Simulation summary

β-Si3N4, neutral silicon vacancy, 28-atom host supercell, N-rich regime by GGA-PBEsol (remark: doubtful: it includes the strain energy of another functional's geometry) => formation energy 8.7 eV
Sb3GaSe4Te2, neutral antimony-on-tellurium antisite (site 2 of 2) in a sheet, pure-element reservoirs, 20-atom supercell by GGA-PBE => formation energy 1.0 eV